* the product complex of the gas-phase protolysis Mo(CH2CHCH2)Cp(CO)2 + HBr → MoCpBr(CO)2 + CH3CHCH2, singlet: PBE0-D3(BJ)//ωB97X-D3(BJ) (remark: not checked against measurements) enthalpy relative to the separated reactants at 298 K -82.7 kJ mol⁻¹
* the reactant complex of the gas-phase ligand exchange AlH(CH3)2 + Si(CH3)3(N(CH3)2) → Al(N(CH3)2)(CH3)2 + SiH(CH3)3, singlet: PBE0-D3(BJ)//ωB97X-D3(BJ) (remark: not checked against measurements) enthalpy relative to the separated reactants at 298 K -107.5 kJ mol⁻¹
* reactant complex of the gas-phase abstraction Ru(CH2CHCHCH2)(PhEt) + Br → Ru(cyclo[C(CH2CH2)CHCHCHCHCH])(CH2CHCHCH2) + HBr, doublet; PhEt: ethylbenzene: r²SCAN-D4//ωB97X-D3(BJ) (remark: not checked against measurements) enthalpy relative to the separated reactants at 298 K -134.8 kJ mol⁻¹
* the reactant complex of the gas-phase ligand exchange Ru(acac)3 + BH3 → RuH(acac)2 + BH2OC(CH3)(CHC(CH3)(O)), doublet; acac: acetylacetonate: PW6B95-D3(BJ)//ωB97X-D3(BJ) (remark: not checked against measurements) enthalpy relative to the separated reactants at 298 K -77.1 kJ mol⁻¹
* reactant complex (RC) for the abstraction Ti(CH3)Cl3(g) + Cl(g) → Ti(CH2)Cl3(g) + HCl(g), doublet state: PW6B95-D3(BJ)//ωB97X-D3(BJ) (remark: not checked against measurements) enthalpy relative to the separated reactants at 298 K -52.8 kJ mol⁻¹
* reactant complex of the gas-phase protolysis MoO2F2 + (CH3)3CNH2 → MoO2((CH3)3CNH)F + HF, S = 0: r²SCAN-D4//ωB97X-D3(BJ) (remark: not checked against measurements) enthalpy relative to the separated reactants at 298 K -100.7 kJ mol⁻¹
* complex of TiH2Br2 with AlH2Br formed when TiHBr3 and AlH3 exchange ligands in the gas phase, S = 0: PBE0-D3(BJ)//ωB97X-D3(BJ) (remark: not checked against measurements) enthalpy relative to the separated reactants at 298 K -123.8 kJ mol⁻¹
* reactant complex (RC) for the abstraction IrH(CO)4(g) + O(g) → Ir(CO)4(g) + OH(g), triplet state: r²SCAN-D4//ωB97X-D3(BJ) (remark: not checked against measurements; strong spin-orbit coupling is left out) enthalpy relative to the separated reactants at 298 K -46.2 kJ mol⁻¹
* RuOF3···GeH3F product complex formed by gas-phase abstraction from RuOF4 by GeH3, doublet state: ωB97M-V//ωB97X-D3(BJ) (remark: not checked against measurements) enthalpy relative to the separated reactants at 298 K -332.9 kJ mol⁻¹
* the reactant complex of the gas-phase abstraction Nb(N(CH3)2)5 + OH → Nb(CH3NCH2)(N(CH3)2)4 + H2O, doublet: PW6B95-D3(BJ)//ωB97X-D3(BJ) (remark: not checked against measurements) enthalpy relative to the separated reactants at 298 K -202.6 kJ mol⁻¹
* complex of Pt(CH3)F5 with In(CH3)2F formed when PtF6 and In(CH3)3 exchange ligands in the gas phase, triplet state: r²SCAN-D4//ωB97X-D3(BJ) (remark: not checked against measurements; strong spin-orbit coupling is left out) enthalpy relative to the separated reactants at 298 K -468.8 kJ mol⁻¹
* initial complex formed between MoBr4 and CH3OH in the gas phase before the oxidative-addition step that yields MoH(CH3O)Br4, triplet state: r²SCAN-D4//ωB97X-D3(BJ) (remark: not checked against measurements) enthalpy relative to the separated reactants at 298 K -63.6 kJ mol⁻¹
* product-complex minimum on the gas-phase potential energy surface for the protolysis Ta(CH3O)3(OH)2 + H2O → Ta(CH3O)2(OH)3 + CH3OH, S = 0: PW6B95-D3(BJ)//ωB97X-D3(BJ) (remark: not checked against measurements) enthalpy relative to the separated reactants at 298 K -36.7 kJ mol⁻¹
* prereaction complex for the ligand exchange MoHCl3(g) + BH3(g) → MoH2Cl2(g) + BH2Cl(g), triplet state: ωB97M-V//ωB97X-D3(BJ) (remark: not checked against measurements) enthalpy relative to the separated reactants at 298 K -102.3 kJ mol⁻¹
* ligand-exchange intermediate for Co(CH2CHCH2)(CO)3(g) + Al(C2H5)3(g) → Co(C2H5)(CO)3(g) + Al(CH2CHCH2)(C2H5)2(g), singlet, with both the reactant and the product bonds: PW6B95-D3(BJ)//ωB97X-D3(BJ) (remark: not checked against measurements) enthalpy relative to the separated reactants at 298 K 34.9 kJ mol⁻¹
* an intermediate of the gas-phase addition MoO2(acac)2 + NH3 → Mo(NH2O)(acac)2(OH), singlet, whose only reacting bonds are the old H-N and the new N-O; acac: acetylacetonate: ωB97M-V//ωB97X-D3(BJ) (remark: not checked against measurements) enthalpy relative to the separated reactants at 298 K 202.0 kJ mol⁻¹